At the PBE+U level, BaMn4O8 (No. 87) shows a lattice constant a of 9.750 Å and a lattice constant c of 3.158 Å. According to LDA, HfTaCN (No. 160) has a lattice constant a of 3.146 Å, a lattice constant c of 15.47 Å, a density of 14.48 g/cm³ and a mean distance to the nearest neighbour of 2.209 Å. According to PBEsol, ZrTi5N6 (No. 12) (+1.5% uniaxial strain along [100]) has a lattice constant a of 5.315 Å, a lattice constant b of 9.041 Å, a lattice constant c of 5.215 Å, a density of 5.835 g/cm³, a mean distance to the nearest neighbour of 2.095 Å and a shortest distance from N to its first shell of neighbours of 2.066 Å. At the PBEsol level, CuInF4 (No. 12) shows a lattice constant a of 6.908 Å, a lattice constant c of 3.350 Å, a density of 5.006 g/cm³, a mean distance to the nearest neighbour of 2.043 Å, a β of the conventional cell of 95.27 ° and a shortest distance from In to its first shell of neighbours of 2.081 Å. According to LDA, IrPtCu9Al (No. 44) (-1.5% biaxial strain in the (001) plane) has a lattice constant a of 3.607 Å, a lattice constant b of 7.106 Å, a lattice constant c of 11.00 Å, a density of 11.61 g/cm³, a mean distance to the nearest neighbour of 2.520 Å and a shortest distance from Pt to its first shell of neighbours of 2.551 Å. At the PBE level, ZnSiS3 (No. 161) (+2% uniaxial strain along [0001]) shows a lattice constant a of 6.061 Å, a lattice constant c of 16.57 Å, a density of 3.584 g/cm³, a mean distance to the nearest neighbour of 2.291 Å, a shortest distance from Si to its first shell of neighbours of 2.256 Å and a longest distance from Si to its first shell of neighbours of 2.540 Å. According to PBEsol, Si8Ge7C (No. 216) has a lattice constant a of 10.82 Å, a density of 3.905 g/cm³ and a mean distance to the nearest neighbour of 2.262 Å. At the PBEsol level, GeV3C3Sn (No. 25) shows a lattice constant a of 3.315 Å, a lattice constant b of 6.759 Å, a lattice constant c of 5.098 Å, a density of 5.527 g/cm³, a mean distance to the nearest neighbour of 2.018 Å and a shortest distance from C to its first shell of neighbours of 1.915 Å. According to PBE, corundum-type In2O3 (No. 167) (-1% biaxial strain in the (0001) plane) has a lattice constant a of 5.525 Å, a lattice constant c of 14.92 Å, a density of 7.014 g/cm³, a mean distance to the nearest neighbour of 2.149 Å, a shortest distance from O to its first shell of neighbours of 2.149 Å and a longest distance from O to its first shell of neighbours of 2.281 Å. Experiment gives unstrained In2O3 (rhombohedral, R-3c) a = 5.478, c = 14.51 Å and a density of 7.31 g/cm³. According to PBEsol, ordered Ba0.5Sr0.5Au5 (No. 191) (-1.6% uniaxial strain along [0001]) (remark: doubtful: the k-mesh, or the interpolation on it, may be too coarse) has a lattice constant a of 5.673 Å, a lattice constant c of 9.027 Å, a mean distance to the nearest neighbour of 2.865 Å, a shortest distance from Au to its first shell of neighbours of 2.779 Å and a longest distance from Au to its first shell of neighbours of 2.837 Å. According to PBE, TiRuO3 (No. 161) has a lattice constant a of 4.875 Å, a lattice constant c of 15.17 Å, a density of 6.285 g/cm³ and a mean distance to the nearest neighbour of 1.981 Å. According to LDA, Ta2Nb2C3Si (R3m) (+0.75% uniaxial strain along [0001]) has a lattice constant a of 3.098 Å, a lattice constant c of 35.65 Å, a density of 10.28 g/cm³, a mean distance to the nearest neighbour of 2.246 Å, a shortest distance from Si to its first shell of neighbours of 2.793 Å and a longest distance from Si to its first shell of neighbours of 3.098 Å.